| formula | space group | theory | bulk modulus B [GPa] |
|---|---|---|---|
| I$_{2}$Sb$_{2}$V | R$\bar{3}$m, rhombohedral | r²SCAN+rVV10 | 20 |
| Lu3AsSe3 | I4_132 | DFT (r2SCAN) | 57 |